{"formula": "(110) surface of molybdenum with a 2×1 superstructure of oxygen in threefold hollows at half-monolayer coverage", "case": "surface Mo atom (bonded to H, O and 10 Mo; 1.2 Å below the adsorbate-free surface's top heavy atom) beside reacted CF3COOH (split into C2F3O2 (on Mo) and H (on Mo)), areal coverage of 0.89 per square nanometer", "xc": "RPBE ΔSCF on r2SCAN+rVV10 geometries", "remark": "its lab check passed, but had no case like this; other products may be lower", "Mo 3d5/2 core-level binding energy (CLBE, Fermi-level reference, aligned to one measured peak) [eV]": 228.06, "molybdenum 3d5/2 core-electron binding energy shift (ΔCEBE) from the same level in the substrate [eV]": 0.16}
{"formula": "dried amorphous SiO2, with strained, exposed Si and 1.4 free OH per nm²", "case": "Mo atom (in Cl4MoO; bonded to O and 4 Cl, and to O of the surface) of reacted MoOCl4 (inserted into a surface Si-O bond), coverage 0.69 per nm²", "xc": "r2SCAN ΔSCF on r2SCAN+rVV10 geometries", "remark": "its lab check passed, but had no case like this; one small patch, and a learned potential made the glass; the surface is metastable, as it has a lower form; its calibration, in a metal, may not carry over; other products may be lower; less sure, as electrons probably drifted into a level that the hole pulls down; functionals disagree widely; less sure for a transition metal in a compound", "Mo 3d5/2 XPS binding energy referred to the vacuum level of the surface before adsorption and calibrated to a single measured peak [eV]": 239.40}
{"formula": "hydroxylated (-111) face of monoclinic-phase ZrO2 bearing 4.5 bridging OH groups per square nanometer", "case": "Mo atom (in ClMoO2; bonded to 2 O and Cl, and to 2 O of the surface) of the adsorbed product of the step O-H* + MoO2Cl2 → O-MoO2Cl* + HCl, areal coverage of 0.75 per square nanometer", "xc": "HSE06 ΔSCF on r2SCAN+rVV10 geometries", "remark": "its lab check passed, but had no case like this; its calibration, in a metal, may not carry over; the product may have lower forms; less sure, as electrons probably drifted into a level that the hole pulls down; functionals disagree widely; less sure for a transition metal in a compound", "Mo 3d5/2 XPS binding energy referred to the vacuum level of the surface before adsorption and calibrated to a single measured peak [eV]": 238.16}
{"formula": "unpassivated silicon (100) in the p(2×2) tilted-dimer structure", "case": "Mo atom (in Cl2MoO; bonded to O and 2 Cl, and to Si of the surface) of reacted MoOCl4 (split into Cl2MoO (on Si) and 2 × Cl (on Si)), areal coverage of 0.85 per square nanometer", "xc": "HSE06 ΔSCF on r2SCAN+rVV10 geometries", "remark": "its lab check passed, but had no case like this; its calibration, in a metal, may not carry over; other products may be lower; less sure, as electrons probably drifted into a level that the hole pulls down; less sure for a transition metal in a compound", "Mo 3d5/2 XPS binding energy referred to the vacuum level of the surface before adsorption and calibrated to a single measured peak [eV]": 234.68}
{"formula": "amorphous SiO2 sandwiched between Mo(110) electrodes with 1.8 additional O atoms/nm²", "case": "Mo atom (bonded to 1 O at 2.31 Å, 10 Mo at 2.56 to 3.30 Å and 1 Si at 2.80 Å; 3.9 Å from the defect's centre; 0.3 Å outside the electrode's outer plane) at Cl on O's site (2.0 Å into the amorphous SiO2 from the electrode's outer plane) in a stack", "xc": "LAK ΔSCF on r2SCAN geometries", "remark": "atoms' shifts narrowly missed their lab check; one small model of the interface; the stack has a lower, rebuilt form; includes a wider rearrangement of the stack; atoms move off their sites", "Mo 3d5/2 core-electron binding energy (CEBE) from the Fermi level, with one-line calibration to experiment [eV]": 228.14, "ΔEB(Mo 3d) relative to the electrode-interior average without the defect [eV]": 0.02}
{"formula": "bare (10-10) face of AlN", "case": "Mo atom (in ClMoO2; bonded to 2 O and Cl, and to N of the surface) of the adsorbed product of the step MoO2Cl2 → MoO2Cl* + Cl*, areal coverage of 1.08 per square nanometer", "xc": "PBEsol ΔSCF on r2SCAN+rVV10 geometries", "remark": "its lab check passed, but had no case like this; its calibration, in a metal, may not carry over; the product may have lower forms; less sure, as electrons probably drifted into a level that the hole pulls down; functionals disagree widely; less sure for a transition metal in a compound", "Mo 3d5/2 XPS binding energy referred to the vacuum level of the surface before adsorption and calibrated to a single measured peak [eV]": 236.14}
{"formula": "clean (010) face of orthorhombic NiSi (Pnma, shortest axis b)", "case": "Mo atom (bonded to 5 Cl, and to 2 Si of the surface) of intact adsorbed MoCl5, areal coverage of 0.89 per square nanometer", "xc": "r2SCAN ΔSCF on r2SCAN+rVV10 geometries", "remark": "its lab check passed, but had no case like this; the thin slab distorts; the surface is metastable, as it has a lower form; partly dissociated, with a bond stretched by over 18%; its calibration, in a metal, may not carry over; at best metastable, as a reacted form is lower; about the mean of a spin-split line; less sure for a transition metal in a compound", "Mo 3d5/2 core-level binding energy (CLBE, Fermi-level reference, aligned to one measured peak) [eV]": 228.59}
{"formula": "clean C54 TiSi2(001) surface", "case": "Mo atom (in F4Mo; bonded to 4 F, and to 2 Si of the surface) of reacted MoF6 (split into F4Mo (on Si and Ti) and 2 × F (on Ti)), areal coverage of 0.64 per square nanometer", "xc": "RPBE ΔSCF on r2SCAN+rVV10 geometries", "remark": "its lab check passed, but had no case like this; the thin slab distorts; the surface is metastable, as it has a lower form; its calibration, in a metal, may not carry over; other products may be lower; less sure for a transition metal in a compound", "Mo 3d5/2 core-level binding energy (CLBE, Fermi-level reference, aligned to one measured peak) [eV]": 229.01}
{"formula": "pristine Cu(111)", "case": "Mo atom (in ClMoO2; bonded to 2 O and Cl, and to Cu of the surface) of the adsorbed product of the step MoO2Cl2 → MoO2Cl* + Cl*, areal coverage of 1.14 per square nanometer", "xc": "r2SCAN ΔSCF on r2SCAN+rVV10 geometries", "remark": "its lab check passed, but had no case like this; its calibration, in a metal, may not carry over; the product may have lower forms; less sure for a transition metal in a compound", "Mo 3d5/2 core-level binding energy (CLBE, Fermi-level reference, aligned to one measured peak) [eV]": 229.56}